Computed values

Crystal & Symmetry & Case & Method & Remark & Arrhenius barrier E$_{act}$ for Na diffusion at a vacancy fraction of 2% on Na sites, by MD with a DFT-corrected force field [eV] \\
\hline
cubic Na$_{2}$WO$_{4}$ & - & element: Na, temperature: 600, vacancies: 2 & PET-MAD corrected by r²SCAN, by classical dynamics & - & 0.44 \\
NaTbCl$_{4}$ & P$\bar{1}$ & - & PET-OMat corrected by r²SCAN+rVV10, by classical dynamics & the mean slope of a curved Arrhenius plot & 0.29 \\
Na$_{3}$AlF$_{6}$ & P2$_{1}$/c & - & PET-MAD corrected by r²SCAN, by classical dynamics & - & 0.40 \\